formula, space group, theory, incompressibility [GPa]
Rb2AgNbSe4, Fddd, r²SCAN+rVV10, 20